First-principles data

| crystal | system | theory | remark | number of the slab's original bonds that stay broken between surviving atoms after relaxing | number of new bonds in the slab between the atoms that remain, after relaxing |
|---|---|---|---|---|---|
| Si(100)-(2×1), with one Cl on each dimer atom | one impact of a neutral 50 eV Ar atom, incident at 55° from the normal, on a line that passes 0.91 Å from Cl 1.9 Å above the top and 1.65 Å from Si 1.2 Å below the top, slab at 0 K | r²SCAN molecular dynamics | not checked against measurements; a longer run might end differently; one trajectory, not a mean | 1 | 1 |
| bare non-crystalline Al2O3 | one impact of a neutral 35 eV Ar atom, normal incidence, aimed 0.1 Å from the highest Al atom, along a line passing 0.10 Å from Al 0.5 Å below the top and 1.69 Å from O at the top, slab at 0 K | r²SCAN molecular dynamics | not checked against measurements; one trajectory, not a mean; a learned potential made the glass | 2 | 4 |